At the HSE06 (relaxed in HSE06) level, N on O's site in amorphous In-Ga-Zn oxide (In:Ga:Zn = 3:1:2) (at an O site originally bonded to Zn at 1.93 Å, Zn at 1.94 Å, In at 2.05 Å) (remark: a learned potential made the glass; not checked against measurements, and a related check on crystals missed; one site in one model) shows a correlation energy U of 0.51 eV. At the RPBE//r2SCAN+rVV10 level, the reaction GeH3* + H* → GeH2* + H2(g) (elimination from an adsorbed fragment; the group's H leaves with the other site's H) at two bonded surface atoms (Si-GeH3 and Si-H) on Si(110) surface with all other surface sites capped by H (1.25 nm² surface cell) (remark: not checked against measurements; the path's product lies well above the lowest) shows a reaction energy ΔEr to the isolated products of 2.01 eV, a reaction energy, final state = products on the surface before desorption of 2.03 eV and a desorption energy of the volatile product of -0.02 eV.